Simulation summary

crystal	space group	case	functional	remark	result
4H-carborundum	-	Ti_Si-H_i complex, at the k site of Si, total magnetic moment 0 μ_B for q = +1 and 1 μ_B for q = 0	r2SCAN	one charge is never the lowest (negative U); one vibration describes it poorly; such values missed their lab check	Huang–Rhys factor for lattice relaxation after the charge-state change 0 → +1, evaluated in charge state +1 13; 1D effective phonon energy ħΩ, charge +1, +1/0 CCD 42 meV; Huang–Rhys factor for lattice relaxation after the charge-state change +1 → 0, evaluated in charge state 0 13; 1D effective phonon energy ħΩ, charge 0, +1/0 CCD 36 meV; PL FWHM (0 K, hole capture, initial charge 0) 0.28 eV
monoclinic hafnium(IV) oxide	-	Fe_i defect, total spin moment of 3 μB in the +1 charge state and 2 μB in the 0 charge state	DD-r2SCAN	one vibration describes it poorly; such values missed their lab check	Huang–Rhys factor for lattice relaxation after the charge-state change 0 → +1, evaluated in charge state +1 62; 1D effective phonon energy ħΩ, charge +1, +1/0 CCD 14 meV; 1D effective phonon energy ħΩ, charge 0, +1/0 CCD 17 meV
β-trisilicon tetranitride	-	C_N-H_i complex, N site surrounded by 3 Si atoms averaging 1.74 Å away, m_tot(q = -1) = 1 μB, m_tot(q = -2) = 0 μB, q = -1 not in its ground-state configuration	HISS	one charge is never the lowest (negative U); the pair isn't bound at some charges; one vibration describes it poorly; such values missed their lab check	Huang–Rhys factor for lattice relaxation after the charge-state change -2 → -1, evaluated in charge state -1 7.5; 1D effective phonon energy ħΩ, charge -1, -1/-2 CCD 224 meV; Huang–Rhys factor for lattice relaxation after the charge-state change -1 → -2, evaluated in charge state -2 22; 1D effective phonon energy ħΩ, charge -2, -1/-2 CCD 164 meV; PL FWHM (0 K, hole capture, initial charge -2) 0.53 eV
zinc-blende gallium monophosphide	F-43m	Cl_P defect, total spin moment of 1 μB in the +1 charge state and 0 μB in the 0 charge state	HISS	one charge is never the lowest (negative U); one vibration describes it poorly; such values missed their lab check	Huang–Rhys factor for lattice relaxation after the charge-state change 0 → +1, evaluated in charge state +1 110; 1D effective phonon energy ħΩ, charge +1, +1/0 CCD 14 meV; Huang–Rhys factor for lattice relaxation after the charge-state change +1 → 0, evaluated in charge state 0 27; 1D effective phonon energy ħΩ, charge 0, +1/0 CCD 19 meV